| Crystal | Space group | Case | Method | Remark | WF [eV] |
|---|---|---|---|---|---|
| Zr2Ge(101) surface | I4/mcm | slab thickness = 4.2 Å | DFT (r2SCAN) | - | 3.6 |
| Ta4NbW(110) surface | P4/mmm | slab thickness = 9.2 Å | DFT (r2SCAN) | - | 4.8 |
| FePt2Au | R-3m | (11-20) surface, 8.3 Å film | hybrid DFT (HSE06) | - | 4.7 |
| YPt2Si(100) surface | Pnma | slab thickness = 3.6 Å | DFT-LDA | - | 4.4 |
| RhAuCuZn(110) surface | F-43m | slab thickness = 6.4 Å | DFT (r2SCAN) | - | 4.9 |
| Y6Al2C(111) surface | Fm-3m | slab thickness = 5.5 Å | DFT (r2SCAN) | - | 3.7 |
| Fe5Ni | - | slab model of the (010) surface, slab thickness ca. 15 Å, Miller indices {110} in the underlying cubic lattice, Ru substitution at the outermost Fe positions | DFT (r2SCAN) | doubtful: the result may owe much to the strain of another method's geometry | 4.7 |
| TaWMoSi6 | I4mm | (110) surface, 9.1 Å film | rev-vdW-DF2 | - | 4.6 |
| Ca2MgPt2 | - | (100) film, about 9 Å thick, with Sr for the outermost Ca | DFT (PBEsol) | - | 2.9 |
| TaSn2(0001) surface | P6_222 | slab thickness = 9.8 Å | hybrid DFT (HSE06) | - | 4.3 |
| HfPd2Au(110) surface | P4/mmm | slab thickness = 4.8 Å | BLYP | - | 4.1 |
| NiSi2 | - | slab model of the (311) surface, about 15 Å thick, with tin in place of the outermost silicon | DFT-LDA | - | 4.5 |
| Nb3N(001) surface | Pnma | slab thickness = 8.1 Å | DFT (PBEsol) | - | 3.7 |
| IrZn2Ge(0001) surface | P6_3/mmc | slab thickness = 8.2 Å | r2SCAN+rVV10 | - | 4.0 |
| MgZrRhIn | F-43m | (110) surface, 7.0 Å film | DFT (r2SCAN) | - | 3.9 |
| TiNiSnS3 | - | As_{Sn} defect in a sheet, on 1 of 6 sublattice sites | hybrid DFT (HSE06) | doubtful | 4.6 |
| TiV2WN2 | Imm2 | (010) surface, 4.2 Å film | hybrid DFT (HSE06) | doubtful | 3.7 |
| LaAt3 | - | Se_{At} defect (2-fold site) in a sheet, on 1 of 24 sublattice sites | DFT (r2SCAN) | doubtful | 5.7 |
| Ti4VPd3(110) surface | P4/mmm | slab thickness = 10.2 Å | GAM | doubtful | 3.8 |
| Rh2CoSe6 | - | (100) film, about 9 Å thick (on the ordered crystal's own axes), with Te for the outermost Se | DFT (PBEsol) | - | 4.6 |
| Y2ZrN3(10-10) surface | P-3m1 | slab thickness = 11.6 Å | vdW-DF3-opt2 | - | 3.6 |
| CoNiW2P4(11-20) surface | P-3m1 | slab thickness = 8.2 Å | HISS | - | 5.1 |
| ZrPtSi | P63mc | (10-10) surface, 10.9 Å film | hybrid DFT (HSE06) | doubtful: the cells may differ in a second way, such as a distortion that only some of them made, so their differences needn't come from the stated change | 4.7 |
| WSi | - | slab model of the (101) surface, ~11 Å thick | hybrid DFT (HSE06) | - | 4.8 |